Computed values

Calculations on atomic N adsorbed as a layer on the Si-terminated (10-12) face of NbSi2 (N areal density 4.9 atoms nm⁻²) with BEEF-vdW on rescaled rev-vdW-DF2 geometries (remark: the same calculation in rev-vdW-DF2 missed its lab check on pure metals) yield a mean E_ads per N from NH3(g) with release of 3/2 H2(g), negative for exothermic adsorption of -0.10 eV.

Calculations on a layer of atomic N on the stepped Ru(10-15) surface (4.9 N atoms/nm²) with r2SCAN+rVV10 on rescaled rev-vdW-DF2 geometries (remark: the same calculation in rev-vdW-DF2 missed its lab check on pure metals) yield a mean E_ads per N from NH3(g) with release of 3/2 H2(g), negative for exothermic adsorption of -0.06 eV.

Calculations on a layer of atomic N on the Al-terminated NiAl(100) surface (10.6 N atoms/nm²) with RPBE on rescaled rev-vdW-DF2 geometries (remark: the same calculation in rev-vdW-DF2 missed its lab check on pure metals; the clean slab may be magnetic) yield a mean E_ads per N from NH3(g) with release of 3/2 H2(g), negative for exothermic adsorption of -0.19 eV.